Simulation summary

Task: estimate the r2SCAN result for VCo2Rh (P4/mmm).
Answer: V 3d orbital occupancy per atom 3.9, E_F-referenced center of mass of the occupied V 3d partial DOS -2.68 eV, Co 3d orbital occupancy per atom 7.7, E_F-referenced center of mass of the occupied Co 3d partial DOS -2.57 eV, Rh 4d orbital occupancy per atom 8.3 and E_F-referenced center of mass of the occupied Rh 4d partial DOS -3.42 eV

Q: What does r2SCAN give for CeFe₂H₆ (P6/mmm, #191)?
A: The V_zz at the Fe nucleus is 0.45 ×10²¹ V/m², the EFG asymmetry parameter η at the Fe site is 0.00, the V_zz at the H nucleus is -0.39 ×10²¹ V/m², the EFG asymmetry parameter η at the H site is 0.34, the H quadrupolar coupling constant C_Q (absolute value) is 0.027 MHz and the highest pure quadrupole resonance frequency of hydrogen is 0.022 MHz.